First-principles data

At the r2SCAN + spin-orbit coupling + Boltzmann transport with a constant mean free path level, PdSe [P42/m, no. 84] (r2SCAN structure) (remark: the same calculation in r2SCAN missed its lab check; its Fermi surface is small, so slight doping could change this greatly; it has a gap, or nearly one, in some functional, so may be no metal) shows a low-field Hall coefficient R0 for H ∥ a at T = 295 K of -15.5 ×10⁻¹⁰ m³/C, an ordinary Hall coefficient R0 in the low-field limit (T = 295 K, H ∥ c, negative for electrons) of -53.7 ×10⁻¹⁰ m³/C and an ordinary Hall coefficient R0 in the weak-field limit at 295 K, averaged over directions (negative for electron-like carriers) of -28.2 ×10⁻¹⁰ m³/C.